Calculated properties

crystal	space group	case	functional	surface energy σ [J/m2]
C40 TaSi2	P6422	(10-12) surface	r²SCAN	2.27